Task: estimate the r²SCAN+U result for Cd₂FeOCl₅ (P2/m, No. 10).
Answer: ρ_calc 3.19 g/cm3 and signed distance to the hull of all other phases (positive above) 77 meV atom⁻¹